Cs4Mn3CoF12 in R-3m; DFT (r2SCAN); largest spin moment on one atom: 4.600 μB